Calculated properties

With DFT-r2SCAN, we obtain for elemental rhodium (Fm-3m) (under uniaxial tension along [211], all other stress components relaxed) (remark: run without spin, though a magnetic state lies lower at the highest stress) a minimum eigenvalue of the acoustic tensor at 7.5% tensile strain of 59.9 GPa.

Calculations on the W–Li complex (W_In–Li_Zn) in indium gallium zinc oxide (P2/m) (Ga and Zn ordered in rows, charge +1, spin 1/2, on the In site with 6 O at a mean 2.19 Å, about C1 symmetry, nucleus: In with 6 O at 2.13 to 2.29 Å, 3.34 Å from the atom with the most spin) with r2SCAN on HSE06 geometries (remark: sensitive to the k-mesh; the isotropic part lacks core polarization) yield a ¹¹⁵In isotropic hyperfine constant of 521 MHz and an anisotropic ¹¹⁵In hyperfine interaction constant b (A∥ = a + 2b) of 5.68 MHz.

With rev-vdW-DF2, we obtain for a single Fe adatom on bare WC(0001), ending in W (remark: the same calculation in r2SCAN+rVV10 missed its lab check on metal adatoms) an adsorption energy referenced to the isolated gas-phase atom (negative if bound) of -4.349 eV.

With DD-PBE0 on HSE06 geometries, we obtain for the Zr–Sc complex (Zr_Hf–Sc_Hf) in m-hafnium(IV) oxide (charge 0, spin 1/2, about C1 symmetry, nucleus: O with 2 Hf at 2.02 to 2.11 Å and 1 Sc at 2.06 Å, 2.77 Å from the atom with the most spin) an isotropic ¹⁷O HFCC of -6.31 MHz, an axial component of the ¹⁷O hyperfine tensor, (A∥ − A_iso)/2 of -6.58 MHz, a ¹⁷O quadrupole coupling constant of 0.74 MHz and a ∫(ρ↑ − ρ↓) dV over the atom's Voronoi cell of 0.037 electrons.

With DD-r2SCAN, we obtain for interstitial Zr in monoclinic ZrO2 (P21/c) (net spin 0 μB at charge +2 and 1 μB at charge +1) (remark: a lower electronic state was found; such values missed their lab check) a free-to-bound emission linewidth at 0 K (electron capture in charge state +2) of 0.46 eV.

Calculations on the reaction SiH3CH3* → CH3* + SiH3* on Ru/Si-terminated CsCl-type RuSi(110) precovered with 2.1 tmm per nm² (0.97 nm² cell, tmm: trimethylenemethane) with optB88-vdW//rev-vdW-DF2 (remark: the same calculation in rev-vdW-DF2 missed its lab check on clean surfaces' barriers; the surface itself rearranges) yield a transition-state energy relative to the separately adsorbed products of 1.81 eV, an ETS relative to the gas-phase reactant of 0.74 eV and a ΔETS relative to the clean surface (gas-phase reference for both) of 0.85 eV.

With HSE06-D3(BJ)//r2SCAN+rVV10 with a CCSD(T) cluster correction, we obtain for the etch step (*O)2SiF2 + Cl2(g) → (*O)SiClF2 + *OCl (Cl2 breaking the Si-O back bond; once the site has reacted with 1 HF) on OH-functionalized amorphous SiO2 at 4.1 OH/nm² (attack on the 1.60 Å bond of the Si with pre-reaction bonds to F (1.57, 1.58 Å) and O (1.60, 1.61 Å), in a cell of 1.45 nm²) (remark: r2SCAN+rVV10 missed its lab check on barriers; a higher saddle may lie on the way; a lower path may exist; a spin crossing wasn't calculated; one patch of a glass that a learned potential made; one site of one small amorphous model; the surface is metastable, as it has a lower form) an Ea (from the adsorbed state) of 3.58 eV, a transition-state energy minus the sum of the isolated reactant energies of 3.11 eV, an Ea,rev of 1.90 eV and an overall barrier height (largest energy of any state relative to any preceding state) of 3.58 eV.

Calculations on gaseous Al(CH3S)(CH3)2 with ωB97X-D3(BJ) yield a dipole moment μ of 1.82 D.

Calculations on interstitial Pt in amorphous Ru37Ta37N26 (largest interstitial voids as initial sites, relaxed, arithmetic mean over sites) with RPBE on r2SCAN geometries (remark: the same calculation in r2SCAN missed its lab check; a learned potential made the glass; single hops understate the barrier to diffusion) yield a lowest barrier for a single hop of 1.58 eV and a dissolution energy at the saddle point of the lowest-barrier hop, relative to bulk Pt of 1.87 eV.

With HSE06 on r2SCAN geometries, we obtain for an O atom (bonded to 1 In and 2 Ga; 2.93 Å from the defect) at interstitial H (charge +1; as a hydroxyl; nearest metals Ga at 2.3 Å, Zn at 2.5 Å, Ga at 2.7 Å, In at 2.7 Å and Ga at 3.0 Å) in In-Ga-Zn oxide (amorphous, 3:2:1 metal atomic ratio) (remark: such values missed their lab check; a learned potential made the glass) a ¹⁷O quadrupolar coupling constant C_Q of 5.23 MHz.

With r2SCAN ΔSCF, we obtain for an O atom (bonded to 4 Al at 1.78 to 2.16 Å; 5.2 Å into the amorphous Al2O3 from the electrode's outer plane) in a stack of amorphous Al2O3 between TaN(001) electrodes (remark: atoms' shifts narrowly missed their lab check; one small model of the interface; the stack has a lower, rebuilt form; the oxide's binding energies are probably too high) an O 1s CEBE (zero at EF, scale calibrated to one measured line) of 533.27 eV.

With rev-vdW-DF2, we obtain for SiH2CH3 adsorbed on Si-terminated Mo3Si(110) precovered with 7.4 Br per nm² (1.35 nm² cell) a q_Bader(ads) of -0.06 e, a change in work function due to adsorption of -0.26 eV and a maximum harmonic vibrational wavenumber of the adsorbate of 3053 cm^-1.

Calculations on substitutional Cu (Cu_Ge) in germanium (at the measured lattice, charge -2, spin 1/2, about Cs symmetry, nucleus: Ge with 4 Ge at 2.45 to 2.46 Å, 2.46 Å from the atom with the most spin, mean of 2 alike) with PBEsol on HSE06 geometries (remark: probably depends on the cell's size; sensitive to the k-mesh) yield a ∫(ρ↑ − ρ↓) dV over the atom's Voronoi cell of 0.026 electrons.

Calculations on the (110) surface of CeO2 (Fm-3m) (fluorite-type structure, 15.4 Å slab, relaxed in the 1×1 cell, cut between atomic planes 1.92 Å apart, with Ce and O outermost on both sides, for the Ce atom 1.79 Å below the outermost atom) with DFT-r2SCAN (remark: may depend on the slab's thickness) yield an atomic displacement along the outward surface normal from the bulk-truncated position of 0.09 angstrom, a magnitude of the lateral shift from the unrelaxed bulk position of 0.00 angstrom, a partial charge from Bader analysis of 2.39 e and a shortest Ce-O interatomic distance of 2.293 angstrom.

With DFT-HSE06, we obtain for the vacancy–Si complex (v_As–Si_As) in gallium monoarsenide (charge +1, spin 1/2, about Cs symmetry, nucleus: Ga with 3 As at 2.45 to 2.46 Å, with the most spin) (remark: this charge is never the stable one; the isotropic part lacks core polarization) a ⁶⁹Ga A-tensor eigenvalue of least magnitude of 717 MHz, an intermediate-magnitude principal value of the ⁶⁹Ga hyperfine tensor of 717 MHz and a gallium-69 hyperfine parameter along the principal axis of strongest coupling of 927 MHz.

With RPBE//rev-vdW-DF2, we obtain for cleavage of CH3C(CH2)CH3* into CH3C(CH)CH3* + H* on a D0₂₃ ZrAl3(110) slab terminated by Al an activation barrier relative to the adsorbed reactant of 1.57 eV and an ETS relative to the gas-phase reactant of 1.50 eV.